formula & symmetry & case & functional & remark & result \\
\hline
GeSi3 & P-4m2 & Cu on Si's site, an ordered alloy, on the 2g site with 2 Si + 2 Ge neighbours at a mean 2.38 Å, with the pure elements as reservoirs & HSE06 & not checked against measurements & energy of defect formation with the Fermi level at the gap centre 2.50 eV; thermodynamically stable charge state at E$_F$ = E$_{VBM}$ + E$_g$/2 -1 e; energy of formation for net charge 0 with the electron chemical potential at the VBM 2.50 eV; energy of formation for net charge -1 with the electron chemical potential at the VBM 2.96 eV; energy of formation for net charge -2 with the electron chemical potential at the VBM 3.79 eV \\
SiHF$_3$(ads) → SiHF$_2$(ads) + F(ads) on Si-terminated CoSi$_2$(111) & - & - & optB88-vdW//rev-vdW-DF2 & not checked against measurements & reaction energy with each species adsorbed separately -0.22 eV \\
gas-phase dissociative electron attachment e⁻ + MoCpMe(CO) → MoCp(CO)⁻ + CH3 & - & - & PBE0-D3(BJ)//ωB97X-D3(BJ) & not checked against measurements; a ground state's spin is unsure & thermochemical threshold at 0 K 1.61 eV \\
dissociative attachment process e + GeHBr$_2$ → H⁻ + GeBr$_2$ in the gas phase & - & - & r2SCAN-D4//ωB97X-D3(BJ) & not checked against measurements & thermochemical threshold at 0 K 0.78 eV \\
HfCuSi2 & P4/nmm & r2SCAN structure & HSE06 + Boltzmann transport with a constant mean free path & not checked against measurements & orbital magnetoresistance with the field perpendicular to the current (three-axis average, field × mean free path = 100 T nm) 2.1 %; orbital magnetoresistance with the field perpendicular to the current (three-axis average, field × mean free path = 1000 T nm) 51 %; orbital Δρ/ρ (B ∥ I, three-axis average, Bℓ = 100 T nm) 1.2 %; orbital Δρ/ρ (B ∥ I, three-axis average, Bℓ = 1000 T nm) 19 % \\
clean Si(001)-2×1 with rebonded SB steps & - & reaction PH3(g) → PH2* + H* (dissociative adsorption) at the two atoms of the upper terrace's last dimer (bare Si and bare Si), 4.73 nm² cell & r2SCAN+rVV10 & a bare dimer is flat rather than buckled in some state; the steps were kept buckled, though a level form with spins is lower in some methods & d(P–Si) at the TS (bond formed) 2.29 Å; d(H–Si) at the TS (bond formed) 2.09 Å; d(P–H) at the TS (bond cleaved) 1.56 Å; lower bound on ν‡ (imaginary mode, absolute value) 912 cm^-1 \\
bond cleavage in CH$_2$NH* yielding CH$_2$* and NH* on a hexagonal MoSi$_2$(10-11) surface terminated by Si atoms & - & - & r2SCAN+rVV10//rev-vdW-DF2 & not checked against measurements & reaction energy with each species adsorbed separately -0.60 eV \\
the reaction Co(EtCp)2(g) → Co(s) + 5/3 cyclo[C(CHCH3)CHCHCHCH](g) + 7/6 C2H4(g) & - & - & RPBE//rev-vdW-DF2 & this method missed its lab check, putting depositions too far uphill & electronic reaction energy ΔE$_r$ 1.32 eV; reaction Gibbs energy at 200 °C with all gaseous species at partial pressures of 1 bar -0.35 eV; reaction Gibbs energy at 300 °C with all gaseous species at partial pressures of 1 bar -0.66 eV; reaction Gibbs energy at 400 °C with all gaseous species at partial pressures of 1 bar -0.98 eV \\
gas-phase ion-pair formation e⁻ + Ru(CO)3(tBu-dad) → Ru(CO)3⁻ + tBu-dad⁺ + e⁻ & - & tBu-dad: 1,4-di-tert-butyl-1,4-diazabutadiene & r2SCAN-D4//ωB97X-D3(BJ) & not checked against measurements & thermochemical threshold at 0 K 8.97 eV \\
a shorted capacitor of tetragonal (P4mm) BaTiO3 (001) between V(001) electrodes & - & 17 cation planes thick, ending in BaO, bcc V strained to fit the film, abrupt single-domain model, polarity named as it started, planes counted from the interface that the polarization points away from & r2SCAN+rVV10 & not checked against measurements; the electrode is strained by up to 5.9%; the film lost most of its polarization as it relaxed & electronic density of states D(E$_F$) in cation layer 7 0.010 per eV per cation; electronic density of states D(E$_F$) in cation layer 8 0.94 per eV per cation; electronic density of states D(E$_F$) in cation layer 9 0.014 per eV per cation; electronic density of states D(E$_F$) in cation layer 10 1.2 per eV per cation; electronic density of states D(E$_F$) in cation layer 11 0.015 per eV per cation; electronic density of states D(E$_F$) in cation layer 12 0.98 per eV per cation \\
dissociative attachment process e + ScCl$_3$(NH$_3$) → Cl⁻ + ScCl$_2$(NH$_3$) in the gas phase & - & - & B2GP-PLYP-D3(BJ)//ωB97X-D3(BJ) & not checked against measurements & thermochemical threshold at 0 K 1.87 eV \\
gas-phase dissociative electron attachment e⁻ + Ru(CO)4(OH2) → Ru(CO)3(OH2)⁻ (as loosely held pieces) + CO & - & - & ωB97M-V//ωB97X-D3(BJ) & not checked against measurements & thermochemical threshold at 0 K -0.03 eV \\